Calculated properties

Q: What does r2SCAN+rVV10 give for La,Ge-codoped polar orthorhombic (Pca2_1) ZrO$_2$ with La on 6.25% and Ge on 3.12% of the cation sites and compensating vacancies on 1.56% of the O sites (zero stress, one Zr$_{29}$La$_2$GeO$_{63}$ special quasirandom structure (SQS)) (remark: not checked against measurements)?
A: The lattice constant a is 5.283 Å, the lattice constant b is 5.104 Å and the lattice constant c is 5.133 Å.

Task: estimate the rev-vdW-DF2 result for an ordered monolayer of the thiol C6H6S (R-SH → RS* + H*, R = phenyl, H* on a surface anion) on clean monoclinic WO$_3$(001) (remark: not checked against measurements; a small difference, which magnifies errors; at one density or more, protons moved, so the layer isn't quite the equation's product).
Answer: reaction energy per added molecule (on going from 1.84 to 3.69 per nm², negative if favourable) -1.2 eV

Q: What does r2SCAN ΔSCF give for an In atom (with a share of the trapped electrons; neighbours O at 2.05, 2.10, 2.16 and 2.28 Å; nearest metal In at 2.77 Å; 5.5 Å from the defect) at interstitial H (charge -1; as a hydroxyl; nearest metals In at 2.5 Å, In at 2.6 Å, In at 2.8 Å, In at 2.8 Å and Zn at 3.4 Å) in In-Ga-Zn oxide (amorphous, 10:1:1 metal atomic ratio) (remark: not checked against measurements; a learned potential made the glass; it may ionize in a larger cell; metals trap two of the electrons, and in HSE06 such forms are almost never as stable as charge +1; without the cell's charged background, about 0.2 eV higher per unit of positive charge)?
A: The core-level In 3d binding-energy shift (relative to its element's mean in the defect-free film) is -0.90 eV.

Q: What does r2SCAN+rVV10 give for the ($\bar{1}$11) surface of monoclinic HfO$_2$, bare at first, then loaded with 3.1 HF per nm² (1.31 nm^2 surface supercell) (remark: a rebuilt layer, which a real surface needn't reach; from a provisional projection)?
A: The mean ICOHP of the intact back bonds to Hf before the modification (surface O bonded to 1 H of the added atoms) is -6.37 eV and the mean ICOHP of the intact back bonds to Hf after the modification (surface O bonded to 1 H of the added atoms) is -4.44 eV.

Q: What does r2SCAN meta-GGA give for an H atom (of a hydroxyl; nearest O at 0.981 and 2.00 Å; its O has Ga at 1.90 Å (which has 4 O), In at 2.17 Å (5 O)) at interstitial H (charge +1; as a hydroxyl; nearest metals Ga at 2.5 Å, Ga at 2.6 Å, In at 2.6 Å, Ga at 2.9 Å and Zn at 3.1 Å) in InGaZnO$_4$ in the amorphous phase (remark: such values missed their lab check, which had only other elements; a learned potential made the glass)?
A: The quadrupole coupling C_Q of ²H is 0.247 MHz and the field-gradient asymmetry η is 0.12.

Q: What does r2SCAN+rVV10 give for sphalerite-structure Al$_{0.67}$Sc$_{0.33}$N:Ga (50 at.% of cations) (zero stress, one Ga$_{24}$Sc$_{16}$Al$_8$N$_{48}$ special quasirandom structure (SQS))?
A: The effective coordination number of Ga is 4.0, the mean bond length of Ga is 1.963 Å, the effective coordination number of Sc is 4.0, the mean bond length of Sc is 2.074 Å, the effective coordination number of Al is 4.0 and the mean bond length of Al is 1.908 Å.

Task: estimate the r2SCAN meta-GGA result for polar orthorhombic (Pca21) HfO2 with Gd on 6.25% of the cation sites and Nb on 6.25% of the cation sites (stress-free, one quasi-random Hf28Gd2Nb2O64 cell, uniform polarization reversal through the tetragonal structure) (remark: the same calculation in r2SCAN+rVV10 missed its lab check; probably an upper bound; real films switch at far lower fields).
Answer: intrinsic coercive field from the path's steepest slope (forward) 13.2 MV/cm and intrinsic coercive field from the path's steepest slope (backward) 14.6 MV/cm

Q: What does HSE06 hybrid DFT give for O vacancy in amorphous In–Ga–Zn–O with a cation ratio In:Ga:Zn of 1:1:2 (site-averaged, E$_F$ at the CBM, relative to ½O$_2$) (remark: a learned potential made the glass; not checked against measurements; some of its traps are shallow in r2SCAN, and may ionise in a larger cell)?
A: The formation energy (charge 0) is 3.48 eV.